r²SCAN run on InGaZnO₄ (amorphous), O atom (bonded to 3 In and 1 Ga; 2.92 Å from the defect) at an O vacancy (charge 0; the missing O was bonded to 3 In and 1 Ga; nearest metals Ga at 1.8 Å, In at 2.0 Å, In at 2.3 Å, In at 2.6 Å and Ga at 3.6 Å) (remark: not checked against measurements; a learned potential made the glass; it may ionize in a larger cell; with the core hole its sign may differ) finished: initial-state chemical shift of the O 1s binding energy from its mean in the defect-free film = -0.08 eV, initial-state O 1s core-level shift (CLS) from the same atom's binding energy in the pristine structure = 0.10 eV
rev-vdW-DF2//r2SCAN+rVV10 run on O-precovered Ru(0001) (θ_O = 0.25 ML, hcp hollows, 2×2) with F adsorbed at 7.9 atoms/nm², reaction HF(g) → F(surface) + 1/2 H2(g), surface area of 1.01 nm² per cell (remark: r2SCAN+rVV10 missed its lab check) finished: mean energy change of the reaction on going from zero to this coverage = -0.19 eV